{"formula": "loss of one O atom from adsorbed HCHO to the Ru(0001) surface, leaving CH2* and O*, at a C2H5 precoverage of 5.9 per nm²", "case": "in-plane cell area 1.02 nm²", "xc": "harmonic transition-state theory on r2SCAN+rVV10//rev-vdW-DF2", "remark": "the same calculation in rev-vdW-DF2 missed its lab check on clean surfaces' barriers; any barrier to entering the layer is left out", "log10 γ (reaction probability per gas-phase collision with the surface, no blocking by the layer, 300 °C)": -4.5}